DFT results

ordered LaP0.2Sb0.8 [I4/mmm], (001) in-plane biaxial strain of +1.2%
functional: r²SCAN
relative change in the (001) interplanar spacing: -0.324 %

ScB2C [Pmma]
functional: PET-OMat-S (machine-learned potential)
volume: 9.8 A^3/atom

ZrIr2Co [P4/mmm], -3.6% biaxial strain in the (100) plane, other dimensions held
functional: HISS+SOC
mean density of states in a window of roughly ±0.2 eV centred on EF: 0.414 states/eV per atom
average vF: 6.169 10⁵ m/s
total energy per atom referenced to zero strain: 71.12 meV/atom
average in-plane stress (tensile positive): -23.98 GPa

HfCl4 [P2/c], +1% biaxial strain in the (001) plane
functional: rev-vdW-DF2
longest Cl–neighbour distance in the first coordination sphere: 2.657 Å
relative change in the (001) interplanar spacing: -0.487 %

NiCaCl4 [I4/mcm]
functional: optPBE-vdW
formation enthalpy: -1.62 eV per atom

Sc5GeTe4 [I4/m]
functional: r²SCAN
volume: 24.8 A^3/atom

Ga4Al2SbPAs4 [Cm]
functional: GGA-PBEsol
formation enthalpy: -0.31 eV per atom

ordered Sn0.5Si0.5O2 [F-43m]
functional: HSE06
lowest zone-centre optic mode frequency (negative when imaginary): -111.3 cm^-1